Calculated properties

r2SCAN+rVV10 gives amorphous Al77Y23 oxide (remark: a learned potential made the glass; this method failed its lab check; its conductivities tend to be low) an Allen–Feldman (AF) thermal conductivity at T = 300 K of 1.16 W m-1 K-1 and a thermal diffusivity κ/(ρc) at 300 K of 0.491 mm²/s. r2SCAN with HSE06's shift gives a-Hf0.55Sr0.25La0.2O1.65 (remark: a learned potential made the glass) a calculated Eg (Tauc) of 5.447 eV and a n (λ = 633 nm) of 1.982.